First-principles data

DFT (r2SCAN) gives an Al dopant on a Nb site (Al_{Nb}) (3-fold site) in Ba₅Nb₄O₁₅ [P3̄m1, no. 164] (1-in-4 replacement) a net spin moment of the cell of 2 μB and a largest spin moment on one atom of 0.596 μB.
r2SCAN+D3(BJ) predicts that a neutral missing Ga atom (v_{Ga}) (next to 1 As and 3 Sb) in In₅Ga₂AsSb₆ [Cm, no. 8] (42 atoms/cell) (remark: doubtful: the moment doesn't fit the electron count, so bands are partly filled on this k-mesh) has a net spin moment of the cell of 1.454 μB and a largest spin moment on one atom of 0.179 μB.
AM05 gives Pt substituting for Li (site 1 of 3) in Li7TaO6 [R3] (1 in 28) a net spin moment of the cell of 0.999 μB and a largest spin moment on one atom of 0.601 μB.
DFT (r2SCAN) gives a neutral missing O atom (v_{O}) (next to 4 Mg and 2 Ni) in Mg₅Ni₃O₈ [R3̄m, no. 166] (32 atoms/cell) (remark: doubtful: the moment doesn't fit the electron count, so bands are partly filled on this k-mesh) a net spin moment of the cell of 10.88 μB and a largest spin moment on one atom of 1.648 μB.
PBEsol+D3(BJ) gives a neutral Cu interstitial defect (Cuᵢ) in K₂AlH₅ [P4/mmm, no. 123] (32 atoms/cell) (remark: doubtful: the moment doesn't fit the electron count, so bands are partly filled on this k-mesh) a net spin moment of the cell of 0.866 μB and a largest spin moment on one atom of 0.109 μB.
rVV10 predicts that As substituting for S (site 2 of 2) in SeS [P212121] (1 in 16) has a net spin moment of the cell of 1 μB and a largest spin moment on one atom of 0.222 μB.
DFT (r2SCAN) predicts that Mo substituting for Ru in RuAl2 [Fddd] (1 in 8) (remark: doubtful: the moment doesn't fit the electron count, so bands are partly filled on this k-mesh) has a net spin moment of the cell of 1.187 μB and a largest spin moment on one atom of 0.557 μB.
DFT (r2SCAN) gives Ge substituting for N in CdCN2 [R-3m] (6.25% Ge) a net spin moment of the cell of 1 μB and a largest spin moment on one atom of 0.089 μB.
DFT (r2SCAN) predicts that a Cu dopant on a Cd site (Cu_{Cd}) in Mg₂Cd₂Se₃Te [C2, no. 5] (1-in-8 replacement) has a net spin moment of the cell of 1 μB and a largest spin moment on one atom of 0.348 μB.
BEEF-vdW gives a neutral Ar interstitial defect (Arᵢ) in CaMnF₆ [P312, no. 149] (24 atoms/cell) a net spin moment of the cell of 9.001 μB and a largest spin moment on one atom of 2.725 μB.
DFT (PBEsol) gives a neutral P antisite on the Hg site (P_{Hg}) in AgHgPS₄ [Pc, no. 7] (28 atoms/cell) a net spin moment of the cell of 1 μB and a largest spin moment on one atom of 0.231 μB.
DFT (PBEsol) predicts that a neutral missing Mg atom (v_{Mg}) in FrLiMgTe₂ [I4̄m2, no. 119] (25 atoms/cell) has a net spin moment of the cell of 2 μB and a largest spin moment on one atom of 0.236 μB.